DFT results

Li$_2$PdSb (space group F$\bar{4}$3m) by DFT (LDA) → elastic constant C44 62.57 GPa, Poisson's ratio (Hill average) 0.322
Hg$_2$ZnS$_3$ (space group P3m1) by DFT (PBEsol) → elastic constant C44 17.54 GPa, Poisson's ratio (Hill average) 0.364, longitudinal speed of sound in a polycrystal 3.656 km/s, transverse speed of sound in a polycrystal 1.690 km/s, elastic Debye temperature 198.4 K